First-principles data

crystal, space group, case, functional, result
cubic MgScZnIn(110) slab, "F-43m, No. 216", 21.6 Å film, r²SCAN, mean distance to the nearest neighbour 2.930 Å; distance between the film's outermost nuclei 20.05 Å; shortest distance between two atoms 2.838 Å
Pd8Au3, -, "(100)-oriented film, about 8 Å thick ({510} on the underlying cubic axes), with Pt for the outermost Pd", PBEsol, work function 5.3 eV